Simulation summary

Q: What does DFT-PBEsol give for tetragonal ZnBaSb2 in I4/mmm?
A: The heat of formation is -0.63 eV atom⁻¹.

Q: What does DFT-r2SCAN give for monoclinic Zn2LaSrSi2 in C2/c?
A: The calculated density is 4.960 g/cm³, the mean nearest-neighbor separation is 2.711 angstrom, the lattice parameter a is 8.459 angstrom, the length of lattice vector b is 14.64 angstrom, the cell length c is 8.941 angstrom and the cell angle beta (conventional cell) is 90.15 deg.

Task: estimate the mBJ result for rhombohedral ZrBiLaPbO6 in R3.
Answer: electron effective mass 1.30 m₀

Task: estimate the TPSS result for orthorhombic NbHf2B4 in Immm (remark: doubtful: it includes the strain energy of another functional's geometry).
Answer: heat of formation -0.86 eV atom⁻¹

Task: estimate the BLYP result for C54 TiSi2 in Fddd (+2.25% shear strain between [100] and [001]).
Answer: electronic density of states near the Fermi level (within about 0.2 eV) 0.394 states/eV per atom, energy relative to the unstrained structure 2.245 meV per atom and τ 2.087 GPa

Q: What does DFT-PBEsol give for tetragonal FeMg4STe4 in I-4?
A: The net magnetization is 0.40 μ_B/atom.

Task: estimate the WC result for monoclinic AgAuPt7Pd2 in Cm.
Answer: electronic density of states near the Fermi level (within about 0.4 eV) 1.322 states/eV per atom

Q: What does SG4 give for monoclinic Pb2SnZn3As3Sb3 in Cm?
A: The atomic volume is 28.2 Å3/atom.